When CsPbBr3 (space group Cmcm) is calculated with rSCAN, the computed band gap Eg is 3.20 eV.
We ran PET-OMAD-S (machine-learned potential) on AgHg2AlSe2S2 (space group P1) (remark: without LO-TO splitting) and found that its highest phonon wavenumber at q = 0 (without LO–TO splitting) is 409 cm-1.
We ran r²SCAN+D4 on C28H24N2O4S4 (space group P-1) (under an applied pressure of 1 GPa) and found that its computed Eg^dir is 1.334 eV.
When Mn4FeNi3 (space group Pmmm) (+2% strain applied along the [010] axis) is calculated with r2SCAN, the electronic DOS in a window of about ±0.2 eV centered on the Fermi energy is 0.392 states/eV per atom, the spin polarisation near the Fermi level is -6.25 % and the largest on-site spin moment is 3.688 μ_B.
When Mg2CoCuO6 (space group R3) is calculated with LDA (remark: doubtful: it includes the strain energy of another functional's geometry), the ΔEf is -1.74 eV per atom.
When Ag2NiGeSe4 (space group I-4) (FM) is calculated with HSE06, the largest on-site spin moment is 1.531 μ_B.
We ran r2SCAN on BaAgN (space group C2/c) (+2.4% strain along [010], no Poisson relaxation) and found that its E_strain is 3.020 meV per atom and its uniaxial stress σ (positive in tension) is 1.967 GPa.
When chalcopyrite AgInS2 (space group I-42d) (-1.5% strain along [110], no Poisson relaxation) is calculated with PBEsol, the E_strain is 1.834 meV per atom and the uniaxial stress σ (positive in tension) is -1.398 GPa.
When CaZrTi2O7 (space group C2) is calculated with r2SCAN, the computed Eg^dir is 4.286 eV.
When Ti4IrNi3 (space group R-3m) is calculated with HSE06, the computed band gap Eg is 0.00 eV.
We ran GLLB-SC on Zn4SeTe2S (space group Cm) and found that its hole effective mass (harmonic mean over directions) is 0.316 m_e.
When Ti2CoAl5 (space group C2/m) is calculated with HSE06, the V/N is 14.9 Å³/atom.
When VSn4Te10 (space group P-3m1) (-3% strain along [11-20], no Poisson relaxation) is calculated with HISS, the magnetization M is 0.13 μB per atom.
When TaMoIr2Co4 (space group Cmmm) (-1.5% uniaxial strain along [001]) is calculated with PBEsol, the electronic DOS in a window of about ±0.2 eV centered on the Fermi energy is 0.821 states/eV per atom, the spin polarisation near the Fermi level is 5.71 %, the largest on-site spin moment is 0.088 μ_B, the E_strain is 2.969 meV per atom and the uniaxial stress σ (positive in tension) is -4.881 GPa.
When RhNiPt2Al4 (space group Imm2) (-1.6% strain applied along the [010] axis) is calculated with HSE06, the computed band gap Eg is 0.00 eV.
We ran TASK on Ge3Sn4C3 (space group R3m) and found that its computed band gap Eg is 0.00 eV.
We ran HSE06 on Ta6FeBi2 (space group P-62m) (at the lattice parameters of Zr6FeBi2) and found that its computed band gap Eg is 0.00 eV.
When C9H7Bi3 (space group P-1) is calculated with rVV10, the V/N is 13.5 Å³/atom.
When ordered Hf0.25Ti0.75Ge (space group Pmmm) (at the lattice parameters of HfTi3Si4) is calculated with WC, the electronic DOS in a window of about ±0.2 eV centered on the Fermi energy is 0.488 states/eV per atom.
We ran r2SCAN on Al3NAs2 (space group P-3m1) and found that its computed band gap Eg is 0.00 eV.
We ran PET-OMat-S (machine-learned potential) on TaOsAgO6 (space group P312) (biaxial ε∥ = -1%, (0001) plane) and found that its V/N is 13.1 Å³/atom.
We ran r2SCAN on Ti3Co5Al2 (space group P4/mmm) (biaxial ε∥ = +1.2%, (001) plane) and found that its electronic DOS in a window of about ±0.2 eV centered on the Fermi energy is 0.355 states/eV per atom, its spin polarisation near the Fermi level is 82.83 % and its largest on-site spin moment is 1.328 μ_B.
We ran WC on Mg2CdO3 (space group P2/m) and found that its ΔEf is -2.23 eV per atom.
We ran HSE06 on BaPtAl2 (space group Cmcm) and found that its computed band gap Eg is 0.00 eV.